First-principles data

compound  symmetry  method  remark  heat of formation [eV atom⁻¹]
Zn$_{3}$HgSe$_{3}$Te  R3m, No. 160  HSE  -  -0.7
W2N3  P63/mmc  rVV10  -  -0.1
PtTaSe$_{3}$Te  Cm, No. 8  r²SCAN+D3(BJ)  -  -0.5
SrLi$_{4}$Sb$_{2}$  R-3m, No. 166  SCAN+rVV10  -  -0.9
InAgAu$_{4}$  C2/m, No. 12  LDA  -  -0.1
Hf3Pd  P4/mmm  LAK  -  -0.3
Bi$_{4}$Ga$_{4}$CdTe  R3m, No. 160  BEEF-vdW  doubtful: it includes the strain energy of another functional's geometry  -0.1
Ca4Cl5F3  Pm  LDA  doubtful: it includes the strain energy of another functional's geometry  -3.1
PdTiGe  P-62m, No. 189  HSE  doubtful: it includes the strain energy of another functional's geometry  -0.8
Mo$_{3}$Ti$_{3}$Si$_{4}$  Amm2, No. 38  r²SCAN  -  -0.6
SrBaSi  P42/mmc  GGA-PBEsol  -  -0.3
Cs3In2I5  C2/m  r²SCAN  -  -1.4
Be$_{2}$K$_{2}$PAs  P-6m2, No. 187  rSCAN  -  -0.5
K2SeI4  I4/mmm  PET-MAD-S 1.6+D3(BJ) (machine-learned potential)  -  -1.2
GaZn$_{3}$Ca  I4mm, No. 107  LDA  doubtful: it includes the strain energy of another functional's geometry  -0.3
Ga$_{3}$PtBa  I4mm, No. 107  SevenNet-l3i5 (machine-learned potential)  -  -0.7
ordered Hf$_{0.75}$Ti$_{0.25}$O$_{2}$  P-43m, No. 215  GGA-PBEsol  -  -3.5
Ba3SiS5  I4/mcm  HSE  doubtful: it includes the strain energy of another functional's geometry  -1.9
Ti4C2PS  P-6m2  HSE  doubtful: it includes the strain energy of another functional's geometry  -1.3
AlMoTi  P6$_{3}$/mmc, No. 194  LDA  -  -0.3
HfTiCN  P4mm, No. 99  r²SCAN  -  -1.5
BiAuNaRb  Ama2, No. 40  LDA  -  -0.4
HfSnGe$_{2}$  P3m1, No. 156  HSE  -  0.2
ZrBa$_{2}$GeO$_{6}$  P4/mmm, No. 123  HSE  -  -2.8